DFT results

intermetallic TiNb₂Pt (P4₂/mmc) by r²SCAN => a 5.130 Å, cell length c 5.120 Å
Cu2Ti3CrS8 (R-3m) by r²SCAN (remark: not the ground state) => D(E) averaged from about 0.4 eV below to about 0.4 eV above EF 0.368 states/eV per atom, largest local magnetic moment (spin contribution) 2.802 Bohr magnetons
ordered Mg₀.₅Cd₀.₅S₀.₅Se₀.₅(110) (P4/mmm), 16.3 Å thick by r²SCAN+SOC => conduction band minimum below the vacuum level 4.7 eV
intermetallic Ta₄W₅ (I4/mmm), vanadium-for-W substitution (next to 8 W), on 1 of 15 sublattice sites by PBEsol => D(E) averaged from about 0.4 eV below to about 0.4 eV above EF 0.720 states/eV per atom
Hf6CuAs2 (P-62m), (10-10) surface, 6.3 Å film by r²SCAN => work function Φ 4.0 eV
Y₄HfN₅ (yttrium hafnium nitride) (I4/m), (110) slab, 5.3 Å thick by r²SCAN => average distance from each atom to its closest neighbor 2.221 Å, film thickness measured between the outermost atomic centers 4.081 Å, smallest interatomic separation 2.130 Å
SrTiSn3 (P63/mmc), V substituting for Ti, 1 in 6 by PBEsol => substitutional energy 0.7 eV
intermetallic PtCu₂Al (C2/m) by PBEsol => D(E) averaged from about 0.2 eV below to about 0.2 eV above EF 0.295 states/eV per atom, average Fermi velocity 8.323 10⁵ m/s, arithmetic mean of the Voigt and Reuss shear moduli 57.79 GPa, Hill-averaged Young's modulus 156.6 GPa, polycrystalline Poisson's ratio ν (Hill average) 0.355, polycrystalline longitudinal sound velocity 4.797 km s⁻¹
intermetallic NbFeIrAl (F4̄3m) by SCAN+rVV10 => D(E) averaged from about 0.4 eV below to about 0.4 eV above EF 0.393 states/eV per atom, spin polarisation in the vicinity of the Fermi level 77.57 %, largest local magnetic moment (spin contribution) 1.308 Bohr magnetons
intermetallic CoAg(101̄0) (P3̄m1), 7.0 Å thick by HSE06 (remark: doubtful) => work function Φ 4.4 eV
intermetallic BaMg₆Au₄ (P6̄m2) by PET-OMAD-S (machine-learned potential) => arithmetic mean of the Voigt and Reuss shear moduli 23.77 GPa, Hill-averaged Young's modulus 62.93 GPa, single-crystal elastic constant C11 87.41 GPa, single-crystal elastic constant C12 44.38 GPa, single-crystal elastic constant C13 47.50 GPa, single-crystal elastic constant C33 82.93 GPa
intermetallic Co₂PtNiAl₄ (R3̄m), neutral Co antisite on the Ni site, supercell of 32 atoms by PBEsol+DMFT => max. long-lived d moment (PM state) 0.446 Bohr magnetons, maximum short-time (τ = 0) d-shell moment 1.375 Bohr magnetons
Cd4Si3GeP4As4 (P1) by LAK (remark: doubtful: it includes the strain energy of another functional's geometry) => enthalpy of formation -0.2 eV atom⁻¹
intermetallic La₂PdZn (P2₁/m), neutral missing Zn atom, supercell of 32 atoms by r²SCAN+rVV10 => D(E) averaged from about 0.4 eV below to about 0.4 eV above EF 0.934 states/eV per atom
LaFe₂C₂ (lanthanum iron carbide) (Fddd), (010) slab, 8.5 Å thick by PET-OMat-S (machine-learned potential) => E_surf 1.2 J m⁻²
Ti5Ru4Ga (P4/mmm), (110) surface, 8.7 Å film by PBEsol => E_surf 2.5 J m⁻²
Co2Si (Pnma) by PBEsol+DMFT => max. long-lived d moment (PM state) 0.275 Bohr magnetons, maximum short-time (τ = 0) d-shell moment 1.407 Bohr magnetons
Na₂TiF₆ (sodium titanium fluoride) (P3̄1m) by LDA => single-crystal elastic constant C44 43.00 GPa, frequency of the highest optical mode at Γ in the computed cell 617.4 cm⁻¹, polycrystalline Poisson's ratio ν (Hill average) 0.312, polycrystalline longitudinal sound velocity 5.551 km s⁻¹, polycrystalline transverse sound velocity 2.903 km s⁻¹, θD from elastic constants 422.6 K
La₃PSe₂ (P3̄m1), neutral N interstitial defect, supercell of 24 atoms by r²SCAN => D(E) averaged from about 0.4 eV below to about 0.4 eV above EF 0.324 states/eV per atom
intermetallic ZrCuGa(110) (F4̄3m), 10.5 Å thick by HSE06 => computed bandgap energy 0.0 eV
ZrPdAs (P63/mmc), Ti substituting for Zr (site 1 of 2), 1 in 16 by r²SCAN+D3(BJ)-ATM (remark: doubtful: the moment doesn't fit the electron count, so bands are partly filled on this k-mesh) => total magnetization of the cell 0.555 Bohr magnetons, largest local magnetic moment (spin contribution) 0.836 Bohr magnetons
intermetallic Au₃Ag₂ (P4/m), neutral native Ag interstitial, 30-atom simulation cell, Au-rich chemical potentials by TM (remark: doubtful: it includes the strain energy of another functional's geometry) => formation energy E_f 3.5 eV
intermetallic Ca₃Au₄Sn (R3̄m), Ga-for-Sn substitution, on 1 of 4 sublattice sites by r²SCAN+rVV10 => D(E) averaged from about 0.4 eV below to about 0.4 eV above EF 0.371 states/eV per atom
orthorhombic CsO4I (Pnma), (001) surface, 14.4 Å film by WC => computed minimum direct band gap 3.168 eV
SSe₂Sr₃(010) (Immm), 9.2 Å thick by WC => E_surf 0.5 J m⁻²
ordered Hf₀.₂₅Zr₀.₇₅O₂ (C222), neutral missing Zr atom (site 1 of 2), supercell of 36 atoms by HSE06 => computed largest energy gap near the Fermi level 2.903 eV, computed energy separation between the highest filled and lowest empty states 2.221 eV, total magnetization of the cell 4 Bohr magnetons, largest local magnetic moment (spin contribution) 0.763 Bohr magnetons
intermetallic Pt₅Ag₄(110) (I4/mmm), 12.0 Å thick by HISS => work function Φ 4.9 eV
Y₂Sb (yttrium antimonide) (I4/mmm) by PBEsol (remark: without LO-TO splitting) => top zone-centre optical mode 178 cm⁻¹
MnFe (P-3m1), (10-10) surface, 4.2 Å film by r²SCAN => magnetic moment per atom 2.7 μB/atom
intermetallic MnFe₂Ni(112̄0) (P3m1), 4.9 Å thick by HSE12s => computed bandgap energy 0.0 eV
Li₂UBr₆ (lithium uranium bromide) (P3̄1c), atomically thin sheet, 1 ML by LDA+U (remark: not the ground state) => magnetic moment per atom 0.2 μB/atom
Sr2RuCo3Ge4 (C222), Fe substituting for Co (site 2 of 3), 1 in 9 by PBEsol (remark: doubtful: it relaxed to a cell whose proportions differ from the given one's by over 8%) => D(E) averaged from about 0.4 eV below to about 0.4 eV above EF 0.612 states/eV per atom